Computed values

1. ReFePt₂ in I4/mmm: DFT-r2SCAN mass per unit volume 18.44 g/cm3, signed distance to the hull of all other phases (positive above) 235 meV per atom, cohesive energy (E_coh) 5.96 eV/atom, DOS(E_F) 0.83 per eV per atom
2. rhodium monoxide in R3̄m: DFT-r2SCAN mass per unit volume 8.47 g/cm3, cohesive energy (E_coh) 4.78 eV/atom, DOS(E_F) 0.669 per eV per atom
3. Cs₄SiBr₃ in P4̄2m: DFT-r2SCAN mass per unit volume 3.47 g/cm3, signed distance to the hull of all other phases (positive above) 43 meV per atom, cohesive energy (E_coh) 2.94 eV/atom
4. Ni₂FeF₇ in C2/c: r2SCAN+U mass per unit volume 4.49 g/cm3, signed distance to the hull of all other phases (positive above) 28 meV per atom
5. L10 MnGa: DFT-r2SCAN mass per unit volume 7.33 g/cm3, signed distance to the hull of all other phases (positive above) -54 meV per atom, cohesive energy (E_coh) 3.27 eV/atom, DOS(E_F) 0.33 per eV per atom
6. Cu3As2 in C2/m: r2SCAN+rVV10 mass per unit volume 7.17 g/cm3, cohesive energy (E_coh) 3.66 eV/atom, DOS(E_F) 0.25 per eV per atom
7. LaBiO₂ in P2₁/m: r2SCAN+rVV10 mass per unit volume 7.57 g/cm3, signed distance to the hull of all other phases (positive above) 150 meV per atom, cohesive energy (E_coh) 5.60 eV/atom, DOS(E_F) 0.14 per eV per atom
8. Co2NbTe6 in P63/mmc: DFT-r2SCAN mass per unit volume 7.22 g/cm3, signed distance to the hull of all other phases (positive above) 18 meV per atom, cohesive energy (E_coh) 3.55 eV/atom, DOS(E_F) 0.53 per eV per atom
9. Y₂NbO₅ in P2₁2₁2₁: DFT-r2SCAN mass per unit volume 5.41 g/cm3, signed distance to the hull of all other phases (positive above) 92 meV per atom, cohesive energy (E_coh) 7.05 eV/atom
10. Mg₄MnBi₂Te₂ in P3m1: r2SCAN+rVV10 mass per unit volume 5.17 g/cm3, signed distance to the hull of all other phases (positive above) 76 meV per atom, cohesive energy (E_coh) 2.82 eV/atom
11. Sc₃ZrO₅N in I2₁2₁2₁: r2SCAN+rVV10 mass per unit volume 4.38 g/cm3, signed distance to the hull of all other phases (positive above) 21 meV per atom, cohesive energy (E_coh) 7.30 eV/atom
12. AcAgOSe in P4/nmm: DFT-r2SCAN mass per unit volume 8.34 g/cm3, signed distance to the hull of all other phases (positive above) -61 meV per atom, cohesive energy (E_coh) 5.16 eV/atom
13. MnGeTeO₆ in P2₁: r2SCAN+U+rVV10 mass per unit volume 6.07 g/cm3, signed distance to the hull of all other phases (positive above) 45 meV per atom
14. PtGa₂SiS₆ in P4₂/m: r2SCAN+rVV10 mass per unit volume 4.57 g/cm3, signed distance to the hull of all other phases (positive above) 41 meV per atom, cohesive energy (E_coh) 4.24 eV/atom
15. ZnSnS in P2₁: r2SCAN+rVV10 mass per unit volume 4.82 g/cm3, signed distance to the hull of all other phases (positive above) 63 meV per atom, cohesive energy (E_coh) 3.33 eV/atom
16. LaHfNbO₅ in Pca2₁: DFT-r2SCAN mass per unit volume 7.49 g/cm3, signed distance to the hull of all other phases (positive above) 43 meV per atom, cohesive energy (E_coh) 7.31 eV/atom